Simulation summary

Calculations on VNb2GeSi5 (I4mm) with PET-OMat-S (machine-learned potential) yield a wavenumber of the lowest-lying optical phonon at the Brillouin zone centre (negative if imaginary) of 111.2 cm⁻¹.
With DFT (PBEsol), we obtain for LaYAl2O6 (R32) a wavenumber of the lowest-lying optical phonon at the Brillouin zone centre (negative if imaginary) of -88.88 cm⁻¹, a relative permittivity ε_r (electronic contribution, averaged over directions) of 4.527, a directionally averaged long-wavelength refractive index of 2.128 and an optical anisotropy Δn (n_e − n_o) of -0.036.
Calculations on ZrTi6N7 (C2/m) with GFN1-xTB (tight binding) yield a wavenumber of the lowest-lying optical phonon at the Brillouin zone centre (negative if imaginary) of 126.7 cm⁻¹.
With DFT (PBEsol), we obtain for Cd4S3Se (Pm) a wavenumber of the lowest-lying optical phonon at the Brillouin zone centre (negative if imaginary) of 37.94 cm⁻¹.
With DFT (PBEsol), we obtain for Ta2WRu (P4/mmm) (-3% uniaxial deformation along [110]) a wavenumber of the lowest-lying optical phonon at the Brillouin zone centre (negative if imaginary) of 91.09 cm⁻¹.
Calculations on a sheet of CdZnCl4 (+2% biaxial strain in its plane) with PET-OMat-S (machine-learned potential) yield a wavenumber of the lowest-lying optical phonon at the Brillouin zone centre (negative if imaginary) of 51.65 cm⁻¹.
With DFT (LDA), we obtain for Zr2SbN2 (I4/mmm) (at 2 GPa) a wavenumber of the lowest-lying optical phonon at the Brillouin zone centre (negative if imaginary) of 49.30 cm⁻¹.
Calculations on PbSe (Cmcm) with DFT (LDA) yield a wavenumber of the lowest-lying optical phonon at the Brillouin zone centre (negative if imaginary) of 34.08 cm⁻¹.